First-principles data

Within vdW-DF-C09, tetragonal NaOSbSr2 (P4/mmm, #123) is found to have an E_f of -1.84 eV/atom.
rhombohedral BiGeTe3 (R-3, #148) was studied in PBEsol+D3(BJ), where its E_f equals -0.12 eV/atom.
Within r²SCAN, rhombohedral Cd2Mn3SSe4 (R3m, #160) (remark: not the ground state) is found to have an E_f of -0.86 eV/atom.
Within optB88-vdW, trigonal CHf2N3Ti2 (P3m1, #156) is found to have an E_f of -1.58 eV/atom.
Within PBEsol, tetragonal AlCa3Cd2 (P4/mmm, #123) is found to have an E_f of -0.30 eV/atom.
Within PBEsol, monoclinic ordered RhAsSe0.75S0.25 (Cm, #8) is found to have an E_f of -0.60 eV/atom.
Within MACE-MPA-0 (machine-learned potential), SrCuSn3 (I4mm) is found to have an E_f of -0.34 eV/atom.
La3SnO (Pm-3m) was studied in HSE06, where its E_f equals -1.60 eV/atom.
Within r²SCAN, cubic BPt2 (Fm-3m, #225) is found to have an E_f of -0.23 eV/atom.
Within r²SCAN, tetragonal AuBa2Sb (P4/mmm, #123) is found to have an E_f of -1.02 eV/atom.
Within PET-MAD-S 1.6 (machine-learned potential), rhombohedral Ag2AlZn3 (R-3m, #166) is found to have an E_f of -0.02 eV/atom.
monoclinic ordered Ta0.75Nb0.25Al (Pm, #6) was studied in r²SCAN, where its E_f equals -0.25 eV/atom.